DFT results

When an orthorhombic (Pca2_1) Hf0.5Zr0.5O2(001) ferroelectric capacitor with W(110) electrodes at zero bias (8 cation planes thick, ordered alloy, bcc W strained to fit the film, abrupt single-domain model, polarization counted from cubic fluorite, with Hf in place of all the outermost cations at its top interface, polarized away from the top interface) is calculated with PBEsol on r2SCAN+rVV10 geometries (remark: the same calculation in HSE06 missed its lab check), the electron Schottky barrier height with polarization pointing away from the interface is 1.23 eV, the electron barrier Φe at the interface with positive bound polarization charge is 1.77 eV, the EF − EV at the interface that the polarisation points away from is 2.82 eV and the hole barrier Φh at the interface with positive bound polarization charge is 2.28 eV.